Within DFT-r2SCAN, CsGdO₂ (space group P6₃/mmc, no. 194) is found to have a volume of 19.1 Å³ per atom.